Computed values

Co2GaGe (Fm-3m, cubic) by DFT (PBEsol) → V/N 11.7 A^3/atom
TaNbIrAl3 (P63mc, hexagonal) by BEEF-vdW → V/N 15.6 A^3/atom
Mo4AlSi3Ge4 (Imm2, orthorhombic) by DFT (PBEsol) → V/N 14.2 A^3/atom
NbTa8 (I4/mmm, tetragonal) by r²SCAN+D3(BJ) → V/N 17.8 A^3/atom